At the r2SCAN meta-GGA level, a Zn atom (bonded to 4 O; 3.75 Å from the defect) at an O vacancy holding two H (charge +2; as one H on metal and a hydroxyl; the missing O was bonded to 2 In and 1 Ga; nearest metals Ga at 1.8 Å, In at 2.4 Å, Zn at 2.9 Å, In at 3.0 Å and In at 3.7 Å) in amorphous InGaZnO4 (cooled at 270 K/ps) (remark: not checked against measurements; a learned potential made the glass; without the cell's charged background, about 0.2 eV higher per unit of positive charge; with the core hole its sign may differ) shows an initial-state chemical shift of the Zn 1s binding energy from its mean in the defect-free film of 0.29 eV and a Zn 1s binding energy shift without final-state effects, relative to the same atom in the absence of the defect of -0.05 eV.